Simulation summary

With DFT-r2SCAN, we obtain for the InWO4(010) surface (Cmmm) (14.1 Å thick) a surface energy of 0.81 J/m².

With DFT-r2SCAN, we obtain for the ZnCu2Mg4(0001) surface (R-3m) (7.0 Å thick) a surface energy of 0.87 J/m².

With DFT (LDA), we obtain for the Pt3YAs(100) surface (I4mm) (6.0 Å thick) (remark: doubtful: it includes the strain energy of another functional's geometry) a surface energy of 1.83 J/m².

Calculations on the Ni2CoMn(100) surface (I4/mmm) (6.9 Å thick) with DFT (LDA) (remark: doubtful: it includes the strain energy of another functional's geometry) yield a surface energy of 3.31 J/m².

Calculations on the Au3Sc(100) surface (Pmmn) (4.8 Å thick) with DFT-r2SCAN yield a surface energy of 1.00 J/m².

Calculations on the RuMoWV(110) surface (F-43m) (4.3 Å thick) with r²SCAN+SOC yield a surface energy of 2.77 J/m².

With LAK, we obtain for the Al2InP2Sb(100) surface (I-4m2) (8.2 Å thick) (remark: doubtful: it includes the strain energy of another functional's geometry) a surface energy of 0.74 J/m².

Calculations on the MnCrV4(110) surface (P4/mmm) (6.1 Å thick) with MACE-MPA-0 (machine-learned potential) yield a surface energy of 2.73 J/m².

With DFT-HSE06, we obtain for the CrV8(100) surface (I4/mmm) (4.4 Å thick) (remark: doubtful: it includes the strain energy of another functional's geometry) a surface energy of 2.64 J/m².

With SG4, we obtain for the SnIrLa(10-10) surface (P-62m) (12.9 Å thick) (remark: doubtful: it includes the strain energy of another functional's geometry) a surface energy of 1.30 J/m².

Calculations on the (010) surface of SrZn2Al5 (Immm) (7.3 Å film) with MACE-MPA-0 (machine-learned potential) yield a surface energy of 0.83 J/m².

With DFT-r2SCAN, we obtain for the NbTi3C2N2(11-20) surface (R3m) (6.1 Å thick) a surface energy of 3.17 J/m².

With DFT-PBEsol, we obtain for the (010) surface of NbCo2B2 (Cmc21) (4.7 Å film) a surface energy of 3.47 J/m².

With WC, we obtain for the (100) surface of Ba2PtPd (P21/m) (11.4 Å film) (remark: doubtful: it includes the strain energy of another functional's geometry) a surface energy of 0.79 J/m².

Calculations on the Nb4Ta3(110) surface (I4/mmm) (7.0 Å thick) with r²SCAN+SOC (remark: doubtful: it includes the strain energy of another functional's geometry) yield a surface energy of 2.36 J/m².

With HISS, we obtain for the PtTi2ScN(100) surface (I4/mcm) (8.5 Å thick) (remark: doubtful: it includes the strain energy of another functional's geometry) a surface energy of 2.20 J/m².

Calculations on the (100) surface of CaPtSiGe2 (I4mm) (4.4 Å film) with DFT (LDA) (remark: doubtful: it includes the strain energy of another functional's geometry) yield a surface energy of 1.10 J/m².

Calculations on the TiSc5As6(010) surface (C2/m) (17.0 Å thick) with MACE-MPA-0 (machine-learned potential) yield a surface energy of 1.22 J/m².

With SCAN, we obtain for the (001) surface of β-PbO2 (P42/mnm) (5.1 Å film) (remark: doubtful: it includes the strain energy of another functional's geometry) a surface energy of 1.55 J/m².

With r²SCAN-L, we obtain for the (101) surface of RuAl8 (I4/mmm) (14.2 Å film) (remark: doubtful: it includes the strain energy of another functional's geometry) a surface energy of 1.09 J/m².

Calculations on the SrPO3F(001) surface (P2_1/c) (3.4 Å thick) with r²SCAN+D3(BJ)-ATM yield a surface energy of 0.45 J/m².

With DFT-PBEsol, we obtain for the (010) surface of Ca3YHf2As6 (C2/m) (11.9 Å film) a surface energy of 1.18 J/m².

Calculations on the (110) surface of W5Ag2 (C2/m) (8.7 Å film) with DFT-r2SCAN yield a surface energy of 2.79 J/m².

With mBEEF, we obtain for the Al6PtLa2Si4(10-11) surface (R-3m) (7.2 Å thick) (remark: doubtful: it includes the strain energy of another functional's geometry) a surface energy of 1.15 J/m².